Calculated properties

Q: What does r2SCAN molecular dynamics give for the silicon recoil atom in disilicon dinitride oxide (sinoite structure, c < b < a, PKA bonded to 3 N and 1 O, 200-atom cell, 0 K, recoil along [-0.25 0.69 1], 46° from the nearest bond direction, impact parameter 0.5 Å to the O atom 3.3 Å ahead, single trajectory at E_PKA = 46.9 eV)?
A: The instantaneous KE of the primary recoil (t = 37.13 fs) is 4.58 eV, the instantaneous KE of the primary recoil (t = 54.69 fs) is 1.77 eV, the instantaneous KE of the primary recoil (t = 82.48 fs) is 0.37 eV, the instantaneous KE of the primary recoil (t = 122.83 fs) is 1.13 eV, the instantaneous KE of the primary recoil (t = 184.75 fs) is 2.10 eV and the instantaneous KE of the primary recoil (t = 275.48 fs) is 0.18 eV.

Task: estimate the r2SCAN molecular dynamics result for the antimony recoil atom in diantimony tritelluride (tetradymite structure, PKA bonded to 6 Te, 140-atom supercell at 0 K, r2SCAN+rVV10 lattice, recoil about 3° off a bond axis, pointing toward that neighbour, 3° from the nearest bond direction, 54° from the c axis, impact parameter 0.1 Å with the Te atom 3.0 Å ahead, single trajectory at 14.3 eV recoil energy).
Answer: instantaneous KE of the primary recoil (t = 78.21 fs) 0.29 eV, instantaneous KE of the primary recoil (t = 115.29 fs) 0.47 eV, instantaneous KE of the primary recoil (t = 172.8 fs) 0.35 eV, instantaneous KE of the primary recoil (t = 255.3 fs) 0.17 eV, instantaneous KE of the primary recoil (t = 382.8 fs) 0.20 eV and instantaneous KE of the primary recoil (t = 577.8 fs) 0.05 eV